Simulation summary

crystal  symmetry  case  theory  remark  result  experimental value
Ni₃Ag₃Sn₂  P4̄m2, tetragonal  Fe on the Ni site (site 2 of 3), 16.7% Fe-doped  DFT (PBE)  -  N(E) within ~0.4 eV of EF 0.589 states/eV per atom; spin polarisation near the Fermi level -12.68 %; M_tot per cell 2.339 μ_B; max. atomic spin moment ms 2.349 μ_B  -
FeNiB₂  Pmn2₁, orthorhombic  -  r2SCAN meta-GGA  doubtful: it includes the strain energy of another functional's geometry  E_f -0.21 eV atom⁻¹  -
HfTi₃N₄  Cmmm, orthorhombic  O on the N site (next to 1 Hf and 5 Ti), 25% O-doped  r2SCAN meta-GGA  -  N(E) within ~0.4 eV of EF 0.362 states/eV per atom  -
AlGaMgO₄(112̄0) slab  R3m, rhombohedral  d_slab = 6.3 Å  PET-OMAD-S (machine-learned potential)  -  specific surface energy 0.93 J/m²  -
tetragonal rutile tin dioxide(001) slab  -  d_slab = 4.9 Å  HSEsol  -  electron affinity χ 5.68 eV  SnO2 (P42/mnm): electron affinity = 4.8 eV
NbMn(010) slab  Cmmm, orthorhombic  d_slab = 6.8 Å  DFT (PBE)  -  N(E) within ~0.2 eV of EF 0.990 states/eV per atom; spin polarisation near the Fermi level -3.42 %; max. atomic spin moment ms 2.179 μ_B  -
K₂TiF₆ (potassium hexafluorotitanate)  P3̄m1, trigonal  (101̄0) surface plane, d_slab = 14.8 Å  r2SCAN meta-GGA  -  calculated direct band gap 5.446 eV  -
Hg₂ZnS₂Se  P3m1, trigonal  -  Stillinger-Weber (force field)  -  min. optical phonon freq. at Γ (imag. as negative) 45.70 cm⁻¹  -
Ge₂Sc₂Se₂Te₃(010) slab  Cm, monoclinic  d_slab = 5.7 Å  DFT (PBE)  -  electron affinity χ 3.54 eV  -
FeNi2  I4/mmm  (110) surface, 8.9 Å film  DFT (PBE)  -  net magnetization 1.35 μB/atom  -
Ag₃Cu₃Sn₂  Pm, monoclinic  -  PBE+rVV10L  -  N(E) within ~0.4 eV of EF 0.241 states/eV per atom  -
InGa₂AlO₆  R3, rhombohedral  neutral Al antisite on the In site, 40-atom supercell  PW91  -  calculated largest gap near EF 2.445 eV; calculated gap between the highest occupied and lowest unoccupied levels 2.445 eV  -
WN (tungsten mononitride)  P3m1, trigonal  O on the N site, +1.2% biaxial strain in the (0001) plane, 1/18 doping  DFT (PBE)  -  substitution energy E_sub -0.54 eV  -
TiVGe₄(110) slab  F222, orthorhombic  d_slab = 4.3 Å  DFT (PBE)  -  specific surface energy 0.95 J/m²  -
SnSiGe2  Pmn21  (100) surface, 4.1 Å film, hydrogen-capped  r2SCAN meta-GGA  -  γ (relative to bulk and molecular H₂) 0.288 J/m²  -
D023 zirconium trialuminide(100) slab  I4/mmm, tetragonal  d_slab = 6.0 Å  DFT (PBEsol)  -  N(E) within ~0.2 eV of EF 0.688 states/eV per atom  -